Computed values

compound  symmetry  theory  colour parameter L*  CIE 1976 a* coordinate  color parameter b*  CIE 1976 a,b chroma
YIr₃P  I4mm, no. 107  r²SCAN  78  4  1  4